Computed values

[DFT-PBEsol] Hf2TiVSe8 (Pm): net spin moment = 0.08 μ_B/atom
[rev-vdW-DF2] MnPtS4 (P2/m), on the lattice of TiPtS4: net spin moment = 0.50 μ_B/atom
[LDA (VWN)] FeCo2Pt (Pmm2), +2.4% uniaxial strain along [010], other dimensions held: net spin moment = 1.55 μ_B/atom
[DFT-PBEsol] CdMnO2 (R-3m), -1.2% biaxial strain in the (0001) plane: net spin moment = 1.24 μ_B/atom